When the conversion of surface-bound N₂H₄ to surface-bound NH₂NH and one H adatom on Ir(111) with acac preadsorbed at an areal density of 3.1 nm⁻² (1.61 nm² cell, acac: acetylacetonate) is calculated with rev-vdW-DF2 (remark: this method missed its lab check on clean surfaces' barriers; the layer has a lower arrangement that the search missed; the barrier may be too high, as the path starts above the reactants' lowest state; the search may have missed a lower arrangement of the layer; the clean surface's cell may differ in width), the transition-state energy relative to that on the clean surface, both referenced to the gas phase is 0.37 eV.
We ran r²SCAN+rVV10//rev-vdW-DF2 on the reaction HCOOH* → COOH* + H* on Rh(111) precovered with 9.9 F per nm² (1.01 nm² cell) (remark: the same calculation in rev-vdW-DF2 missed its lab check on clean surfaces' barriers; the barrier may be too high, as the path starts above the reactants' lowest state; the slab's lower magnetic state isn't used; the clean surface's value is doubtful) and found that its transition-state energy relative to that on the clean surface, both referenced to the gas phase is -0.06 eV.